DFT results

gas-phase dissociative electron attachment e⁻ + SiH3CH2SiH2Me → SiH3CHSiH2CH3 + H⁻, parent molecule: 1,3-disilabutane; ωB97M-V//ωB97X-D3(BJ) (remark: not checked against measurements); thermochemical onset at 0 K 3.44 eV
the reaction CH2CCHCH* + O* → CH2CCHC* + OH* on Rh(111); r2SCAN+rVV10//rev-vdW-DF2 (remark: not checked against measurements; the slab's lower magnetic state isn't used); ΔrE for separately adsorbed species 0.20 eV
F2/OH:4H-SiC(0001), with each top-layer Si bonded to a single OH, adsorbed without dissociation, 1.02/nm²; r2SCAN+rVV10 (remark: an idealized termination; at best metastable, as a reacted form is lower in r2SCAN+rVV10); minimum nonbonded F(ads)···O(surf) distance 2.36 angstrom; largest F-F bond length change, adsorbed minus free molecule 0.027 angstrom
W(110) with 3.5 F per nm² on its terrace, etch step *WO + *F → WOF(g) (the W is an adatom, and takes F from the terrace), 1.13 nm² cell; RPBE//r2SCAN+rVV10 (remark: not checked against measurements; a higher saddle may lie on the way; the open-shell product is less sure; the saddle may be that of another motion); overall barrier including desorption (largest rise from any state to a later one) 5.06 eV